Q: What does r²SCAN give for Ge2SeS (Pmc21)?
A: The temperature coefficient of the conduction band edge at 300 K (fixed lattice) is -0.15 meV/K, the CBM ZPR (fixed lattice) is -30 meV and the electron–phonon renormalisation of the conduction band minimum at 300 K with fixed lattice parameters is -62 meV.

Q: What does r²SCAN give for TiSnO4 (I41md)?
A: The fixed-lattice dE_VBM/dT at 300 K is 0.21 meV/K, the fixed-lattice zero-point renormalisation of the valence band edge is 236 meV and the electron–phonon renormalisation of the valence band maximum at 300 K with fixed lattice parameters is 264 meV.